Simulation summary

compound; symmetry; case; functional; remark; extinction coefficient at 193 nm
V3SnO8; No. 3; -; r²SCAN; doubtful: two programs disagree under PBEsol; 1.254
cubic perovskite KNbO3; -; uniaxial strain ∥ [001]: -1%; GGA-PBEsol; doubtful: two programs disagree under PBEsol; 0.413